Simulation summary

| Formula | Symmetry | System | Functional | Remark | Result |
|---|---|---|---|---|---|
| C | Fd-3m | Na interstitial, charge state +1, free-carrier scattering neglected, defect concentration 1 × 10²⁰ cm⁻³ | HSE06 (partly with r2SCAN force constants) + T-matrix and Boltzmann transport | the same calculation in r2SCAN missed its lab check on dopants that give free carriers; from a small supercell, whose images affect the defect strongly | lattice thermal conductivity at 200 K 1450 W/(m K); lattice thermal conductivity at 400 K 499 W/(m K); lattice thermal conductivity at 600 K 390 W/(m K) |
| gaseous bis(cyclopentadienyl)dimethylhafnium (HfCp2Me2) | - | C atom (bonded to 3 H and Hf; one of 2 alike), free gas-phase molecule | r2SCAN on r2SCAN+rVV10 geometries | - | Bader charge of C (ground state) -0.43 e; Bader charge of C (with the core hole, counting its charge) -1.20 e |